formula; system; theory; remark; result
amorphous SiO₂ with a surface OH density of 4.1 nm⁻²; band of the O-H stretch of hydrogen-bonded OH bonded to Si (one mode per cell) at the reacting site after the step O-H* + O-MoCl4* → (O)2MoCl3* + HCl (earlier: MoCl5 binds at O-H and loses Cl as HCl), computational cell 1.5 nm² in area; GGA-PBEsol; "such values missed their lab check in r2SCAN+rVV10; one small patch, and a learned potential made the glass; the product may have lower forms"; harmonic wavenumber 3275 cm-1
clean Si(001)-(2×1) surface; "band of the bend of SiH bonded to two Cl and Ge (the higher in wavenumber of 2 such; one mode per cell) at the reacting site after the step SiH2Cl2(g) → SiHCl2* + H* (at the two atoms of one dimer (bare Ge and bare Ge)), computational cell 2.4 nm² in area"; r²SCAN+rVV10; the product may have lower forms; harmonic wavenumber 780 cm-1
hydroxylated monoclinic HfO₂(-111) slab carrying 2.3 bridging and 2.3 terminal OH groups per square nanometer; "band of the skeletal bend at W bonded to five F and two O (mixed with the skeletal bend at Hf bonded to F and six O; the 3rd highest in wavenumber of 3 such; one mode per cell) at the reacting site after the step O-H* + WF6 → O-WF5* + HF, computational cell 1.3 nm² in area"; rev-vdW-DF2; "such values missed their lab check in r2SCAN+rVV10; the product may have lower forms; less sure, as it couples to atoms that were held"; harmonic wavenumber 307 cm-1
4H-SiC; Cᵢ–Hᵢ complex, 4H polytype, charge +1, Cs symmetry, local vibrational mode: the 2nd highest of 6, mainly a stretch of C-C; PBEsol at r²SCAN's lattice; -; harmonic wavenumber 1529 cm-1
α-Al₂O₃; C_Al–Ca_Al complex, charge 0, C1 symmetry, local vibrational mode: the 2nd highest of 3; HSE06 at r²SCAN's lattice; its lab check passed, but had no case like this; harmonic wavenumber 1405 cm-1
β-Si3N4(0001) with 6.0 NH2 and 6.0 NH per nm²; band of the N-H stretch of weakly hydrogen-bonded NH bonded to two Si (one mode per cell) at the reacting site after the step N-H* + SiH3(NiPr2) → N-SiH3* + HNiPr2, 1.5 nm² cell; r²SCAN+rVV10; "such values missed their lab check in r2SCAN+rVV10; the product may have lower forms"; "harmonic wavenumber 3466 cm-1; harmonic wavenumber with D in place of H 2531 cm-1"
AlN; Hᵢ, charge +1, C3v symmetry, local vibrational mode: the only one, mainly a stretch of N-H; RPBE at r²SCAN's lattice; -; harmonic wavenumber 3514 cm-1